First-principles data

According to r2SCAN meta-GGA, As on O's site in tetragonal PbTiO3 (P4mm) (on the 1b site with 1 Ti neighbours at a mean 1.76 Å) has an As–Ti nearest-neighbour bond length for charge 0 of 2.39 Å, an As off-site displacement, q = 0 of 0.02 Å, an As–Ti nearest-neighbour bond length for charge -1 of 2.32 Å and an As off-site displacement, q = -1 of 0.07 Å.

According to HSE06 hybrid DFT, the V_Ga-F_i associate in wurtzite gallium nitride (P63mc) (charge +1, spin 3/2, about C3v symmetry, nucleus: Ga with 4 N at 1.93 to 1.94 Å, 1.93 Å from the atom with the most spin, mean of 3 alike) (remark: a state with opposed spins is lower; the ground state is unsure; the isotropic part lacks core polarization) has a gallium-69 contact hyperfine constant of -33.0 MHz and an axial hyperfine coupling constant b of ⁶⁹Ga (with A∥ = a + 2b) of 1.22 MHz.

According to LAK on r2SCAN geometries, SiGe (space group F-43m) doped with 3.7×10²⁰ cm⁻³ B occupying 1.56% of the Ge sublattice (neutral dopants arranged periodically in an ordered alloy, fixed undoped r2SCAN cell, without spin-orbit interaction) (remark: the same calculation in HSE06 missed its lab check) has a calculated carrier-induced bandgap shift at matched hole density (undoped host, uniform neutralising background) of 0.007 eV, a hole optical effective mass (undoped host, same hole concentration, jellium background) of 0.314 mₑ and a bare plasma energy of the undoped host with the same number of holes in jellium of 1.27 eV.

According to HSE06 hybrid DFT, HfO2:(Gd,Ta) in the polar Pca2₁ phase, on 6.25% and 6.25% of cation sites respectively (fully relaxed, one Hf28Gd2Ta2O64 special quasirandom structure (SQS), single-domain, x_1 along the long axis and x_3 along P, with P referenced to fluorite) (remark: not checked against measurements) has an elastic tensor component C44 of 95 GPa, an elastic tensor component C55 of 86 GPa and an elastic tensor component C66 of 129 GPa.

At the RPBE ΔSCF on r2SCAN+rVV10 geometries level, an O atom (in C2H3O; bonded to C, and to Si of the surface) of reacted acetic acid (split into C2H3O (on Ni and Si) and OH (on Si)) on bare NiSi(010), in the setting Pnma, whose b is the shortest axis (coverage 0.89 per nm²) (remark: its lab check passed, but had no case like this; the thin slab distorts; the surface is metastable, as it has a lower form; other products may be lower) shows an O 1s core-level binding energy relative to E_F (calibrated against one experimental peak) of 531.28 eV.

At the r2SCAN+rVV10 level, the tetragonal P42/nmc phase of Hf0.5Zr0.5O2 with La (6.25% of cation sites) and Ti (3.12% of cation sites), charge-balanced by vacancies on 1.56% of the O sublattice (stress-free, Zr15Hf14La2TiO63 SQS supercell, one configuration) (remark: not checked against measurements; the tetragonal cell is distorted, and is tetragonal only on average) shows an arithmetic mean of the Voigt and Reuss bulk moduli of 177 GPa and a G_H of 63 GPa.

According to GGA-PBEsol, layered hexagonal (held flat) AlN with In on 8.33% of the cation sites, with the dopants confined to every second basal plane (stress-free, Al44In4N48 cell) (remark: not checked against measurements) has a total energy relative to the wurtzite structure of 247.1 meV per formula unit.

According to PBE0-D3(BJ)//ωB97X-D3(BJ), the gas-phase dissociative electron attachment e⁻ + SiCl(NHMe) → SiCl + NHMe⁻ (remark: not checked against measurements) has a 0 K thermochemical threshold energy of 3.88 eV.